Formula	Space group	Case	Theory	Remark	Result
Ge–Si bond cleavage in GeH2(SiH3)-SiH3 (a cluster model of SiGe) by F⁻ in aqueous solution	-	adduct-free direct pathway, 1 M etchant, 6 added explicit waters	ωB97M-V/SMD//B3LYP-D4	this method missed its lab check; rough, as its top isn't a saddle; ωB97M-V's barriers for Ge and SiGe are far above those from measured etch rates	Gibbs energy barrier at 25 °C (largest rise from the reactants or any minimum reached first) 161.0 kJ/mol; log10 of the Eyring rate per bond in s⁻¹ (25 °C, 1 mol/L of etchant) -15.4; log10 of the second-order Eyring rate constant per bond in L mol⁻¹ s⁻¹ (25 °C, dilute limit) -15.4
Ga2O3 in the amorphous phase	-	Ga atom (bonded to 5 O; 2.42 Å from the defect) at interstitial H (charge -1; as a hydroxyl; nearest metals Ga at 2.4 Å, Ga at 2.4 Å, Ga at 2.9 Å, Ga at 3.3 Å and Ga at 3.4 Å)	HSE06 on r2SCAN geometries	such values missed their lab check; a learned potential made the glass; metals trap two of the electrons; includes a lasting rearrangement of the glass	quadrupole coupling C_Q of ⁷¹Ga -26.0 MHz
Ta_ad on free-standing ML 2H-WS2	-	-	rev-vdW-DF2	-	most stable charge with Fermi level in mid gap 0.00 e
Zn at the Σ9 (114)[1-10] symmetric tilt boundary in face-centred cubic Ir	-	occupying Ir lattice sites, 3.19 solutes per nm²	LAK + Landauer transport	the same calculation in r2SCAN missed its lab check on pure metals' clean boundaries; a lower structure may exist; may not be converged	specific resistance added to the clean boundary's 0.116 fΩ m²; specific resistance 0.686 fΩ m²; mean electron reflection probability 58.1 %; Landauer conductance per area 0.8466 ×10¹⁵ S/m²
titanium disilicide	Cmcm, no. 63	Au_Ti, Δμ_i ≤ 0 and vacancy E_f ≥ 0 as the only bounds on the rich limits, no limits from other compounds	PBEsol on r2SCAN geometries	not checked against measurements	solution energy (Ti-rich, Au from bulk Au) 4.42 eV; solution energy (Si-rich, Au from bulk Au) 2.41 eV
reaction W((CH3)3CN)* → W(CH3C(CH2)(CH3)N)* + H* on W(110)	-	-	rev-vdW-DF2	this method missed its lab check; a bond is so stretched that an adsorbate may be little more than its pieces; a ligand is bound by another atom than usual; the barrier may be too low, as DFT didn't follow the whole path	activation barrier from the adsorbed reactant 0.68 eV
amorphous Ga-Zn mixed oxide with a molar Ga-to-Zn ratio of 1:1	-	H atom (neighbours Zn at 1.64 Å (which has 3 O), Ga at 1.77 Å (4 O); nearest O at 2.46 and 2.48 Å) at interstitial H (charge -1; as H on metal; nearest metals Zn at 1.6 Å, Ga at 1.8 Å, Zn at 2.4 Å, Ga at 3.0 Å and Zn at 3.1 Å)	DFT-r2SCAN	such values missed their lab check, which had only other elements; a learned potential made the glass; usually not the lowest form at this charge	quadrupole coupling C_Q of ²H 0.054 MHz; field-gradient asymmetry η 0.52
θ-aluminum(III) oxide	-	Hf_Al–V_Al complex, charge 0, spin 1, on the Al site with 4 O at a mean 1.77 Å and the Al site with 4 O at a mean 1.77 Å, about Cs symmetry, nucleus: Hf with 6 O at 1.83 to 2.28 Å, part of the defect, 3.36 Å from the atom with the most spin	DFT-HSE06	the ground state is unsure; the isotropic part lacks core polarization	isotropic ¹⁷⁷Hf hyperfine coupling a -0.04 MHz; axial ¹⁷⁷Hf hyperfine coupling b (A∥ = a + 2b) 0.04 MHz
β-phase Si3N4 (0001) surface with areal densities of 6.0 NH2/nm² and 6.0 NH/nm²	-	band of the symmetric N-H stretch of NH2 bonded to Si (one mode per cell) at the reacting site after the step N-H* + HfBr4 → N-HfBr3* + HBr, cell area 1.5 nm²	DFT-PBEsol	not checked against measurements; the product may have lower forms	infrared intensity (per cell, field normal to the surface) 3.9 km/mol
zinc-blende GaAs	F-43m	S on As's site next to Si on Ga's site, charge 0, atom: Ga with 1 S at 2.35 Å and 3 As at 2.43 to 2.45 Å, 2.3 Å from the defect	r2SCAN ΔSCF	such values missed their lab check, which had only other elements; one k-point can split like atoms by about 0.3 eV	core-level Ga 2p binding-energy shift (relative to the perfect crystal) 0.23 eV; initial-state part of the Ga 2p shift (relative to the perfect crystal) 0.17 eV; final-state (screening) part of the Ga 2p shift (relative to the perfect crystal) 0.06 eV
aqueous oxidation of the Si-H bond of Si(SiH3)F2-H (a cluster model of silicon) by H2O2 with HCl	-	3 extra explicit H2O, preassociated etchant at 1 mol/L, multistep oxidation	DLPNO-CCSD(T)/CBS//B3LYP-D4 plus ωB97M-V/SMD solvation	this method missed its lab check	Gibbs energy barrier at 25 °C (largest rise from the reactants or any minimum reached first) 100.8 kJ/mol; log10 of the Eyring rate per bond in s⁻¹ (25 °C, 1 mol/L of preassociated etchant) -4.9
near-interface V_Ga for Si3N4 on polar-face Al0.25Ga0.75N	-	within Al0.25Ga0.75N at 3.2 Å from interface 1, formed by Si3N4 and the metal-polar (0001) surface of Al0.25Ga0.75N	TASK	one site in one model; a metastable level in HSE06; the defect moves or rebonds away from this site; includes a wider rearrangement of the stack; the same calculation in HSE06 missed its lab check	transition level above valence band of Al0.25Ga0.75N (+3/+2) 0.63 eV